TiZrCaSrO6 [#216] by DFT-r2SCAN (remark: has imaginary modes; without LO-TO splitting) → highest Γ-point phonon frequency 875 cm-1